Relaxed structures from a DFT study of Mg at the Σ5 (001) twist grain boundary in fcc Rh

They can include metastable forms and reference structures, such as a clean host or a free molecule. Learned potentials proposed many of the starting structures, and made any amorphous part.

A bicrystal and its third vector (MgRh149), relaxed in r2SCAN:
150
Lattice="6.0093 6.0093 0.0014 -6.0093 6.0093 0.0004 -1.7924 2.9948 29.0277" pbc="T T T"
Rh 1.2 3.609 0.054
Rh 1.2 9.619 0.053
Rh -1.802 6.613 1.849
Rh 4.207 6.613 1.849
Rh 0.625 1.82 2.098
Rh -0.585 4.188 2.097
Rh -4.228 5.395 2.094
Rh 1.782 5.394 2.097
Rh 0.626 7.829 2.097
Rh -3.017 9.036 2.098
Rh 2.992 9.037 2.098
Rh -0.585 10.196 2.097
Rh -1.204 2.393 3.913
Rh -2.399 4.824 3.916
Rh 3.611 4.823 3.917
Rh -0.012 6.014 3.916
Rh -3.593 7.209 3.917
Rh 2.416 7.209 3.917
Rh -1.204 8.403 3.915
Rh -0.011 12.023 3.917
Rh 1.205 3.608 3.954
Rh 1.205 9.617 3.953
Rh 0.601 1.795 5.826
Rh -0.606 4.21 5.826
Rh -4.203 5.419 5.827
Rh 1.806 5.418 5.828
Rh -1.8 6.611 5.827
Rh 4.206 6.611 5.828
Rh 0.601 7.806 5.827
Rh -2.996 9.013 5.828
Rh 3.013 9.015 5.827
Rh -0.608 10.22 5.828
Rh -1.194 2.405 7.719
Rh 1.197 3.606 7.732
Rh -2.408 4.804 7.726
Rh 0.002 6.01 7.729
Rh -3.598 7.219 7.73
Rh 2.411 7.222 7.728
Rh -1.193 8.415 7.726
Rh 1.197 9.617 7.734
Rh -2.41 10.813 7.729
Rh 0 12.019 7.728
Rh -0.595 4.215 9.631
Rh -4.205 5.411 9.628
Rh 1.805 5.411 9.629
Rh -1.802 6.603 9.626
Rh 4.203 6.606 9.628
Rh -5.402 7.808 9.633
Rh 0.611 7.813 9.632
Rh -3.011 9.016 9.632
Rh 3.001 9.021 9.632
Rh -0.6 10.227 9.632
Rh -1.203 2.405 11.506
Rh 1.197 3.619 11.536
Rh -2.412 4.804 11.532
Rh 0.015 6.009 11.545
Rh -3.607 7.198 11.544
Rh 2.411 7.2 11.533
Rh -1.202 8.414 11.514
Rh 1.206 9.63 11.548
Rh -2.414 10.822 11.547
Rh 0.013 12.027 11.533
Rh -0.617 4.191 13.366
Rh -1.788 6.62 13.353
Rh 4.225 6.63 13.368
Rh -5.424 7.83 13.366
Rh 0.595 7.825 13.352
Rh -2.996 9.003 13.353
Rh 3.022 9 13.366
Rh -0.613 10.209 13.353
Rh -4.205 5.41 13.607
Rh 1.804 5.41 13.609
Rh -1.196 2.405 15.421
Mg -1.196 8.414 15.412
Rh 1.271 7.187 15.649
Rh -0.003 4.851 15.665
Rh -2.423 5.947 15.65
Rh -4.758 7.224 15.663
Rh -3.661 9.644 15.653
Rh 2.37 9.605 15.669
Rh 0.036 10.88 15.65
Rh -2.384 11.976 15.668
Rh -1.8 4.196 17.488
Rh -4.199 5.409 17.519
Rh 1.809 5.41 17.521
Rh -0.592 6.625 17.485
Rh -2.983 7.811 17.486
Rh 3.024 7.808 17.489
Rh -5.412 9.018 17.489
Rh 0.595 9.016 17.486
Rh -1.798 10.202 17.487
Rh -0.589 12.631 17.488
Rh -1.192 2.404 19.408
Rh 0.005 4.796 19.406
Rh -2.384 6.015 19.398
Rh -4.81 7.211 19.405
Rh 1.205 7.222 19.399
Rh -1.192 8.413 19.394
Rh -3.593 9.604 19.397
Rh 2.423 9.614 19.404
Rh -0.004 10.812 19.4
Rh -2.394 12.031 19.406
Rh -1.803 4.206 21.296
Rh -4.2 5.409 21.3
Rh 1.81 5.409 21.302
Rh -0.586 6.609 21.301
Rh -2.997 7.805 21.295
Rh 3.014 7.802 21.298
Rh -5.402 9.022 21.299
Rh 0.609 9.02 21.297
Rh -1.801 10.216 21.296
Rh -0.584 12.621 21.303
Rh 0.013 4.808 23.202
Rh -2.396 6.003 23.199
Rh -4.799 7.22 23.201
Rh 1.21 7.218 23.201
Rh -7.21 8.413 23.2
Rh -1.2 8.413 23.195
Rh -3.597 9.615 23.197
Rh 2.412 9.612 23.198
Rh 0.015 10.817 23.201
Rh -2.393 12.012 23.202
Rh -1.787 4.208 25.098
Rh -4.2 5.416 25.102
Rh -0.596 6.609 25.097
Rh -2.995 7.807 25.096
Rh 3.015 7.804 25.1
Rh -5.409 9.012 25.1
Rh 0.601 9.01 25.098
Rh -1.784 10.219 25.098
Rh -4.2 11.426 25.104
Rh -0.593 12.62 25.099
Rh 0.004 4.819 27.012
Rh -2.384 6.015 27.011
Rh -4.811 7.208 27.01
Rh 1.197 7.207 27.012
Rh -7.198 8.4 27.013
Rh -1.189 8.401 27.012
Rh -3.595 9.614 26.975
Rh 2.413 9.613 26.976
Rh 0.005 10.828 27.012
Rh -2.383 12.023 27.013
Rh -1.81 4.185 28.83
Rh -4.176 5.392 28.827
Rh -3.017 7.826 28.833
Rh 2.991 7.825 28.833
Rh -5.384 9.036 28.831
Rh 0.623 9.037 28.831
Rh -1.81 10.193 28.833
Rh -4.177 11.401 28.827

A bicrystal and its third vector (MgRh74), relaxed in r2SCAN:
75
Lattice="6.0093 0 0.0007 0 6.0093 0.0026 -1.7916 3.0027 29.0483" pbc="T T T"
Rh 1.201 3.608 0.055
Rh 4.209 0.608 1.849
Rh 0.626 1.824 2.098
Rh 2.994 3.031 2.097
Rh 5.426 4.192 2.1
Rh 1.783 5.399 2.098
Rh 2.417 1.204 3.917
Rh 4.806 2.397 3.915
Rh 3.612 4.828 3.918
Rh -0.01 6.019 3.918
Rh 1.207 3.612 3.954
Rh 4.209 0.606 5.826
Rh 0.602 1.801 5.828
Rh 3.015 3.009 5.828
Rh 5.404 4.215 5.828
Rh 1.808 5.423 5.827
Rh 2.412 1.216 7.729
Rh 4.817 2.41 7.722
Rh 1.199 3.611 7.734
Rh 3.602 4.809 7.729
Rh 0.002 6.014 7.729
Rh 0.61 1.805 9.634
Rh 3.002 3.015 9.633
Rh 5.414 4.22 9.633
Rh 1.806 5.416 9.629
Rh 4.206 6.611 9.629
Rh 2.413 1.193 11.536
Rh 4.808 2.41 11.518
Rh 1.199 3.626 11.541
Rh 3.597 4.808 11.539
Rh 0.017 6.023 11.538
Rh 0.594 1.818 13.355
Rh 3.015 3.004 13.359
Rh -0.607 4.204 13.358
Rh 4.219 6.627 13.359
Rh 1.805 5.417 13.615
Mg 4.816 2.417 15.428
Rh 2.337 3.621 15.668
Rh 0.01 4.898 15.664
Rh 3.615 5.946 15.668
Rh 1.288 7.227 15.663
Rh 0.602 3.027 17.511
Rh 4.206 4.21 17.512
Rh 1.811 5.423 17.534
Rh -0.582 6.633 17.51
Rh 3.024 7.817 17.512
Rh -1.19 2.417 19.42
Rh 2.426 3.615 19.423
Rh 0.005 4.808 19.425
Rh 3.62 6.036 19.425
Rh 1.199 7.227 19.425
Rh 0.61 3.026 21.317
Rh 4.208 4.219 21.316
Rh 1.811 5.423 21.324
Rh -0.582 6.624 21.322
Rh 3.015 7.816 21.317
Rh -1.199 2.417 23.219
Rh 2.414 3.617 23.218
Rh 0.016 4.821 23.222
Rh 3.617 6.016 23.221
Rh 1.212 7.232 23.222
Rh 0.602 3.015 25.119
Rh 4.225 4.222 25.119
Rh 1.811 5.43 25.127
Rh -0.593 6.623 25.119
Rh 3.016 7.819 25.119
Rh 2.416 3.617 26.996
Rh 0.006 4.832 27.032
Rh 3.628 6.028 27.033
Rh 1.199 7.221 27.032
Rh -1.187 8.414 27.035
Rh 1.834 5.405 28.847
Rh 0.626 3.041 28.851
Rh 4.201 4.198 28.853
Rh 2.993 7.838 28.854
